Crystal & Case & Method & Remark & Lower limit of log10 of the uptake-rate ratio Cu(111)/SiOCH at 150 °C & Upper limit of the log10 uptake-rate ratio Cu(111)/SiOCH at 150 °C \\
\hline
clean Cu(111) vs. SiOCH modelled as methylated a-SiO$_2$ with 2.8 Si-CH$_3$/nm² and 1.4 OH/nm² & initial uptake of bis(ethylcyclopentadienyl)ruthenium after the inhibitor 1-hexyne (100 Pa; a layer with a one-molecule gap in each cell wherever it stays), precursor at 10 Pa & transition-state theory on optB88-vdW//r²SCAN+rVV10 (no better than guessing on published processes) & r2SCAN+rVV10 missed its lab check on sticking probabilities; first steps on ideal surfaces, not a film's selectivity; one patch of a glass that a learned potential made; the limits are for a further step that takes 1 s or no time; the slab may have a lower form; this approach missed its lab check on selectivity; uptake on Cu(111) is rough; uptake on SiOCH may be too high & 9.4 & 18.1 \\